First-principles data

| Formula | Space group | Functional | Calculated band gap [eV] |
|---|---|---|---|
| WSnCu$_6$Se$_8$ | No. 216 | r2SCAN meta-GGA | 0.39 |
| BiSbSe$_3$ | No. 12 | SCAN | 0.67 |